Simulation summary

Rb2Se5(001) surface (P2_12_12_1, no. 19), outermost layer Rb, subsurface Se, from the bulk band edges by HSE06 → E_vac − E_CBM 2.46 eV
ordered Hf0.5Zr0.5O2 (Pc, no. 7), yttrium substitutional on hafnium complexed with a vacancy on the oxygen sublattice, an ordered alloy by HSE06 → metastable (-/2-) level relative to the valence band maximum 5.37 eV, metastable (-/2-) level's depth below the conduction band minimum 0.21 eV, metastable (2-/3-) level relative to the valence band maximum 5.22 eV, metastable (2-/3-) level's depth below the conduction band minimum 0.37 eV
4H-SiC, boron substitutional on silicon complexed with an interstitial hydrogen atom by HSE06 → E_bind (B_Si^- + H_i^+ → (B_Si-H_i)^0, energy released on pairing) 2.30 eV, E_bind (B_Si^- + H_i^0 → (B_Si-H_i)^-, energy released on pairing) 1.52 eV
Ba4Sn3O10(100) surface (I4/mmm, no. 139), outermost layer Ba4Sn3O10, subsurface Ba4Sn3O10, from the bulk band edges by HSE06 → ionization potential 5.56 eV
CuAu-ordered GaAs0.5P0.5, interstitial hydrogen atom by DD-RSH-CAM → (+/-) level relative to the valence band maximum 1.12 eV, (+/-) level's depth below the conduction band minimum 0.78 eV
ordered SrSe0.25S0.75 (C2/m, no. 12), self-trapped hole by r2SCAN+rVV10 (remark: no self-trapped carrier was found) → trapping energy 0.00 eV
alpha-Al2O3 (R-3c, no. 167), carbon substitutional on aluminum complexed with a germanium substitutional on aluminum by HSE06 (remark: C_Al–Ge_Al(-3) has rearranged away from the named sites; the host may rearrange around C_Al–Ge_Al(-3); C_Al–Ge_Al(-4) can rearrange into a lower defect; C_Al–Ge_Al(-4) has rearranged away from the named sites; the host may rearrange around C_Al–Ge_Al(-4); C_Al–Ge_Al(-4) may not be converged) → (3-/4-) level relative to the valence band maximum 6.59 eV, (3-/4-) level's depth below the conduction band minimum 1.51 eV
La10Si8O3(0001) surface (P6/mmm, no. 191), outermost layer La3Si8, subsurface La7O3 by r²SCAN → work function 3.09 eV
LaYZn2As2O2 (P4mm), Li on Zn's site, in the growth that favours it most by r2SCAN with HSE06 band edges → defect formation energy E^f for a mid-gap Fermi level -0.21 eV
Heusler Co2VAl(111) surface, outermost layer a half layer of Co, subsurface Al by r²SCAN → work function 3.93 eV
Mo0.233V0.767B (Cmcm, no. 63), random alloy by r²SCAN → average Mo–B nearest-neighbor distance 2.30 Å, average V–B nearest-neighbor distance 2.27 Å
C4H12N2O10P2V2(011) surface (P2_1/c, no. 14), outermost layer O, subsurface H by r2SCAN+U+rVV10 → depth of empty surface states below the conduction band minimum 0.50 eV, half the trace of the surface stress tensor (tensile positive) 0.6 N/m
Te2SeO7(100) surface (Pmn2_1, no. 31), outermost layer O (out of TeO), subsurface Te (out of TeO), O, SeO3, O, TeO, TeO and O, from the bulk band edges by r2SCAN+rVV10 → ionization potential 7.07 eV
CuMg2GaS4 (I-42m), N on S's site, in the growth that favours it most by r2SCAN with HSE06 band edges (remark: further charges may be stable) → formation energy in the 0 charge state with the Fermi level at the valence band maximum 2.39 eV, formation energy in the -1 charge state with the Fermi level at the valence band maximum 3.43 eV
Y2Mo3O12 (Pba2, no. 32), cobalt substitutional on molybdenum, site 4c at 0.2 0.51 0.09, in the growth that favours it most by r2SCAN with HSE06 band edges (remark: further charges may be stable) → formation energy in the +1 charge state with the Fermi level at the valence band maximum 3.36 eV, formation energy in the 0 charge state with the Fermi level at the valence band maximum 4.69 eV, formation energy in the -1 charge state with the Fermi level at the valence band maximum 6.79 eV, formation energy in the -2 charge state with the Fermi level at the valence band maximum 9.86 eV, formation energy in the -3 charge state with the Fermi level at the valence band maximum 14.43 eV
Sc(IO3)3 (R-3) by r2SCAN+rVV10 → exfoliation energy per unit area 35.8 meV/Å², E_exfol/atom 113 meV/atom, monolayer ionization potential 7.21 eV
Ba4InIrO8(010) surface (Cmmm, no. 65), outermost layer O, subsurface Ba2O, from the bulk band edges by r²SCAN → ionization potential 2.57 eV
MgSnN2 (I-42d, no. 122), vacancy on the magnesium sublattice, in equilibrium with the phases into which the crystal would decompose by r2SCAN with HSE06 band edges → formation energy in the +4 charge state with the Fermi level at the valence band maximum 3.16 eV, formation energy in the +3 charge state with the Fermi level at the valence band maximum 2.95 eV, formation energy in the +2 charge state with the Fermi level at the valence band maximum 3.27 eV, formation energy in the +1 charge state with the Fermi level at the valence band maximum 5.02 eV, formation energy in the -1 charge state with the Fermi level at the valence band maximum 7.16 eV, formation energy in the -2 charge state with the Fermi level at the valence band maximum 8.92 eV
HfTe(10-10) surface (P-6m2, no. 187), outermost layer Te, subsurface Hf by r²SCAN → work function 4.37 eV
AgFe(SO4)2(001) surface (C2/m, no. 12), outermost layer a half layer of Ag, subsurface O by r2SCAN+U → vertical relaxation of surface silver (negative towards the centre of the slab) -0.25 Å
mangangordonite (MnAl2(PO4)2(OH)2·8H2O), (10-3) facet, outermost layer 2 O, subsurface O2H6 by r2SCAN+U → half the trace of the surface stress tensor (tensile positive) 0.7 N/m
V3B4(011) surface (Immm, no. 71), outermost layer V, subsurface B and, on the other side, outermost layer V, subsurface V and B by r²SCAN → γ_avg 4.27 J m-2, tensile surface stress averaged over both faces and all in-plane directions 1.9 N/m
Nd(SO4)(OH) (P21/c), interstitial O by DD-RSH-CAM (remark: 4f levels left out) → (2+/+) level relative to the valence band maximum 2.44 eV, (2+/+) level's depth below the conduction band minimum 7.17 eV, (+/0) level relative to the valence band maximum 3.58 eV, (+/0) level's depth below the conduction band minimum 6.03 eV, (0/2-) level relative to the valence band maximum 4.92 eV, (0/2-) level's depth below the conduction band minimum 4.69 eV
scheelite-type SrMoO4(112) surface (I4_1/a, no. 88), outermost layer O, subsurface O by r²SCAN → calculated band gap at the surface 3.94 eV